r2SCAN gives Zr substituting for Ru at the I1 intrinsic stacking fault on (0001) in ruthenium metal (space group No. 194) (remark: not checked against measurements) a segregation energy at the site closest to the fault plane (negative = bound) of -0.398 eV.
scalar-relativistic r2SCAN predicts that a single gas-phase pair of neutral H and Ca atoms (most stable electronic state found within the spin-unrestricted approach) has a twice the total spin projection (2S_z) at 0.9 Å of 1, a twice the total spin projection (2S_z) at 1 Å of 1, a twice the total spin projection (2S_z) at 1.1 Å of 1, a twice the total spin projection (2S_z) at 1.2 Å of 1, a twice the total spin projection (2S_z) at 1.3 Å of 1 and a twice the total spin projection (2S_z) at 1.4 Å of 1.
RPBE gives an As dangling bond (backed by one Al, one Ga and one In) near the interface of Al2O3 on As-terminated In0.5Ga0.5As(001) (1.1 Å into the In0.5Ga0.5As from interface 1, the upper As-terminated (001) face of In0.5Ga0.5As against Al2O3, total charge 0, reaction: As-H → bare As + H on a nearby anion) (remark: one path at one site in one model; the end is hardly a minimum; not checked against measurements) a reverse activation energy of 0.00 eV and an energy of reaction (final minus initial state) of 0.80 eV.
r2SCAN+rVV10 gives the reaction SiH4(g) + H* → SiH3* + H2(g) (exchange with a surface group; the molecule's Si atom gives one of its own H atoms to the leaving group, and takes the surface's) at a surface Ge atom on H-covered Ge(110) (1.36 nm² cell) a ZPE(TS) − ZPE(adsorbed state) of -0.12 eV, a ΔE_ZPE of the TS with respect to the separated reactants of -0.09 eV, a change in zero-point energy on adsorption, before reaction of 0.03 eV and a ΔZPE of reaction (separated reactants → separated products) of -0.09 eV.
r2SCAN predicts that the APB on (110) in boron arsenide (space group No. 216) (laterally shifted from the ideal geometry, p = 2×10²⁰ cm⁻³) has an excess volume per unit fault area, ΔV/A of 0.005 Å.
r2SCAN on r2SCAN+rVV10 geometries gives a surface Hf atom (bonded to 6 O, and to O of the adsorbate; 1.6 Å below the adsorbate-free surface's top heavy atom; one of 2 alike) beside the adsorbed product of the step O-Hf(OMe)3* + H2O → O-Hf(OH)(OMe)2* + MeOH (earlier: Hf(OMe)4 monomer binds at O-H and loses OMe as MeOH) on hydroxylated monoclinic HfO2 (-111) facet with 2.3 terminal OH and 2.3 μ-OH groups per nm² (adsorbed at an areal density of 0.76/nm²) (remark: the product may have lower forms) a Bader atomic charge q(Hf) in the electronic ground state of 2.67 e and a Bader atomic charge q(Hf) in the core-hole final state, hole charge counted of 2.83 e.
r2SCAN gives an In atom (bonded to 6 O; 3.73 Å from the defect) at an O vacancy holding one H (charge -1; as H on metal; the missing O was bonded to 1 In and 2 Ga; nearest metals Ga at 1.9 Å, Ga at 2.0 Å, In at 2.2 Å, In at 3.1 Å and Ga at 3.2 Å) in amorphous InGaO_x (In/Ga = 1/1) (remark: such values missed their lab check, which had only other elements; a learned potential made the glass; it may ionize in a larger cell; metals trap two of the electrons, and in HSE06 such forms are almost never as stable as charge +1) a C_Q(¹¹⁵In) of -160 MHz and a quadrupolar asymmetry of 0.46.
r2SCAN+rVV10 predicts that one Mg atom on a freestanding ML h-BN membrane with a single N-site vacancy (V_N) (adsorption minimum, atom coming from beneath the sheet) (remark: this method missed its lab check) has a height relative to the layer mid-plane (negative below) of -2.61 Å.
PBEsol + Landauer transport gives C at the Σ5 (310)[001] symmetric tilt grain boundary in fcc Cu (interstitial, 4.95 solute atoms per nm²) (remark: the same calculation in r2SCAN missed its lab check on pure metals' clean boundaries) a ΔγGB (specific resistance change from the clean GB) of 0.539 fΩ m², a resistance-area product of 0.690 fΩ m², a mean electron reflection probability of 44.2 % and a Landauer conductance divided by cross-sectional area of 0.6400 ×10¹⁵ S/m².
LAK ΔSCF on r2SCAN geometries predicts that a random atom in low-density amorphous structure of InGaZnO4 at 4.75 grams per cubic centimetre (free of defects) (remark: not checked against measurements; a learned potential made the glass) has an O 1s core-level shift (CLS) from the mean O 1s binding energy of the defect-free film, averaged over the 7 sites with 2 Ga and 1 Zn nearest neighbours of 0.34 eV, an O 1s core-level shift (CLS) from the mean O 1s binding energy of the defect-free film, averaged over the 9 sites with 2 In and 1 Ga nearest neighbours of -0.18 eV, a site-averaged O 1s CLS in 2 In + 1 Ga + 1 Zn coordination (3 sites, site BE minus mean O BE in the defect-free film) of 0.12 eV, an O 1s core-level shift (CLS) from the mean O 1s binding energy of the defect-free film, averaged over the 4 sites with 2 In and 1 Zn nearest neighbours of -0.58 eV, an O 1s core-level shift (CLS) from the mean O 1s binding energy of the defect-free film, averaged over the 6 sites with 1 In and 2 Ga nearest neighbours of 0.42 eV and a site-averaged O 1s CLS in 1 In + 1 Ga + 1 Zn coordination (14 sites, site BE minus mean O BE in the defect-free film) of -0.13 eV.
ωB97M-V/SMD//B3LYP-D4 predicts that the aqueous cleavage of the Ge-Si bond of GeH2(SiH3)-SiH3 (a cluster model of SiGe) by water (helped by F⁻) (3 further explicit waters, etchant at 1 mol/L, direct path with no adduct) (remark: this method missed its lab check) has an electronic complexation energy (reactant complex minus separated reactants) of -23.1 kJ/mol, an electronic energy of the post-cleavage intermediate (new group on the central atom) minus the sum of the electronic energies of the isolated reactants of 118.7 kJ/mol, an electronic energy of TS2 (2 H transfers) relative to the separated reactants of 130.9 kJ/mol and a relative electronic energy of the product complex (separated reactants set to zero) of -13.0 kJ/mol.
rev-vdW-DF2//r2SCAN+rVV10 gives the (10-10) face of β-Si3N4, initially adsorbate-free, following HCl uptake of 2.3 molecules/nm² (periodic surface cell, 1.32 nm² in area) (remark: a rebuilt layer, which a real surface needn't reach) a ΔE_vac vs. the unmodified surface (referenced to the potential deep in the slab) of -0.41 eV.
ωB97M-V//ωB97X-D3(BJ) predicts that gaseous TeOF4 (name: tetrafluorooxotellurium) has an electron affinity (adiabatic) of 3.81 eV.
B2GP-PLYP-D3(BJ)//ωB97X-D3(BJ) predicts that the AsI2⁺ + I + 2e⁻ channel in electron ionization of gaseous AsI3 (remark: not checked against measurements) has a thermodynamic threshold (T = 0 K) of 9.86 eV.
r2SCAN+rVV10 predicts that the reaction MoCl5 → MoCl4* + Cl* (dissociative adsorption) on bare Mo(110) (1.12 nm² cell) (remark: not checked against measurements; other bonds change too) has a reaction energy ΔE, separated reactants → product of -7.75 eV.
r2SCAN+rVV10 predicts that an antiparallel bilayer of MoSe2 with its upper layer shifted 5/6 of the cell's long diagonal from AbA AcA stacking (sites lettered from the bottom, anions in capitals, AbA BaB is at 1/3) (remark: not checked against measurements) has a total energy relative to the AbA BaB configuration of 50.64 meV per unit cell and a van der Waals gap (distance between facing atomic planes) of 3.617 Å.
HSE06 predicts that interstitial Ta in 1T-HfS2 (space group P-3m1) (remark: a lower state may be missing; not converged with the cell's size; spin-orbit coupling matters here, and is left out; a less sure level; less sure for a partly filled d or f shell; this method missed its lab check) has a transition level ε(+4/+3) measured from the VBM of 0.60 eV and a transition level ε(+4/+3) measured down from the CBM of 1.24 eV.
PBEsol gives 4-atom tungsten cluster on the (110) surface of tungsten (unreacted with the surface) (remark: the same calculation in r2SCAN+rVV10 missed its lab check) an energy of the heaped or upright form less the flat-lying form of 2.50 eV.
transition-state theory on r2SCAN+rVV10 with RPBE's prefactor gives a single adatom of Mo on Co(0001) with one quarter of its top-layer sites taken by Au (remark: not checked against measurements; functionals disagree on its spin; the added element's arrangement is assumed; the prefactor is assumed, and may be tenfold off) a site-exchange rate per path with a top-layer atom, 25 °C of 4.2e-09 s⁻¹, a site-exchange rate per path with a top-layer atom, 100 °C of 7.3e-05 s⁻¹, a site-exchange rate per path with a top-layer atom, 250 °C of 5.0 s⁻¹ and a site-exchange rate per path with a top-layer atom, 400 °C of 2400 s⁻¹.
transition-state theory on r2SCAN+rVV10 gives the reaction O-H* + SiH2I2 → O-SiH2I* + HI (first ligand exchange) on non-crystalline SiO2 with 4.1 surface OH per nm² (slab model with a 1.45 nm² lateral cell) (remark: this method missed its lab check on barriers; one patch of a glass that a learned potential made) a log10(k/s⁻¹) from the adsorbed state at 300 °C of 4.2 and a log10(k/s⁻¹) from the adsorbed state at 400 °C of 5.2.
r2SCAN+rVV10 gives a free-standing (101) film of 6 cation layers cut from rutile (P42/mnm) SnO2 (with 1 × (3 O replaced by 2 N) on each face per 27 Å² cell) (remark: not checked against measurements) a ⟨M–N⟩ bond length of 4-coordinated surface N atoms of 2.18 Å, an average net atomic charge (Bader) of surface nitrogen with 4 cation neighbors of -1.47 e, a ⟨M–O⟩ bond length of 2-coordinated surface O atoms of 2.04 Å, an average net atomic charge (Bader) of surface oxygen with 2 cation neighbors of -1.19 e, a ⟨M–O⟩ bond length of 3-coordinated surface O atoms of 2.11 Å and an average net atomic charge (Bader) of surface oxygen with 3 cation neighbors of -1.28 e.
HSE06 gives an O atom (bonded to 1 Ga at 1.81 Å, 1 Zn at 1.98 Å and 1 In at 2.11 Å; 6.5 Å into the amorphous InGaZnO4 from the interface) in a stack of amorphous HfO2 on amorphous InGaZnO4 (remark: one small model of the interface) a ground-state IAO charge of O of -0.94 e.
scalar-relativistic r2SCAN gives an isolated pair of neutral Ag and Hg atoms (lowest electronic state found, spin-unrestricted) (remark: spin-contaminated, so the true ground state's may differ) a twice the total spin projection (2S_z) at 0.5 Å of 1.
ωB97X-D3(BJ) gives the reactant complex of the gas-phase ligand exchange Ti(N(CH3)2)4 + Al(CH3)3 → Ti(N(CH3)2)3(CH3) + Al(N(CH3)2)(CH3)2 (singlet state) a d(Al–N) for the bond formed by the reaction of 2.02 Å and a Mayer bond index of the Al-N bond that the reaction creates of 0.43.